| Compound | Space group | Theory | Heat of formation [eV per atom] |
|---|---|---|---|
| NiIn14Ge6S28 | P-1 | r2SCANh | -0.6 |
| Cs2AuTl2In4 | I4/mmm, #139 | DFT-PBEsol | -0.2 |